r2SCAN+rVV10 predicts that the (111) surface of YPdPo in F-43m has a surface energy of 0.54 J/m2. GGA-PBE gives the (110) surface of fluorite-type PtIn2 a surface energy of 0.79 J/m2. r2SCAN+rVV10 gives the (11-28) surface of Sr3SbBO3 in P6_3/mmc, No. 194 a surface energy of 0.96 J/m2. r²SCAN gives the (001) surface of Sr2Pd2Cd in Immm a surface energy of 0.67 J/m2. GGA-PBE predicts that the (100) surface of C15 HfMo2 has a surface energy of 2.84 J/m2. r²SCAN predicts that the (110) surface of Heusler ScPt2Al has a surface energy of 1.24 J/m2. r²SCAN predicts that the (11-21) surface of ordered Cs0.5Li1.5Pt3 in P6/m, No. 175 has a surface energy of 0.92 J/m2. GGA-PBE predicts that the (001) surface of NaTa3N5 in Cmcm, No. 63 has a surface energy of 1.09 J/m2.